DFT results

r2SCAN gives the (110) face of pyrochlore Nd2Ru2O7 a surface formation energy of 1.3 J m⁻².
r2SCAN gives the (110) face of AgZn2InO4 (No. 121) a surface formation energy of 0.9 J m⁻².
r2SCAN gives La2IrCu3 (No. 69) a calculated E_g of 0.0 eV.
r2SCAN gives MoGeAs (C2/m) an E_form of -0.2 eV/atom.